Simulation summary

| Formula | System | Theory | Remark | Log10 of the forward rate constant in s⁻¹ (200 °C) | Log10 of the forward rate constant in s⁻¹ (300 °C) | Log10 of the forward rate constant in s⁻¹ (400 °C) |
|---|---|---|---|---|---|---|
| reaction Ru(EtCp)(dmpd)* → Ru(CH3C(CH2)CHC(CH2)CH2)(EtCp)* + H* on Ru(10-15) precovered with 1.2 dmpd per nm² | 1.69 nm² cell, dmpd: 2,4-dimethylpentadienyl | harmonic transition-state theory on RPBE//rev-vdW-DF2 | may be too fast, as any rise to the separated fragments isn't counted; the reactant is unbound in this method, so this means little | 4.3 | 5.8 | 6.8 |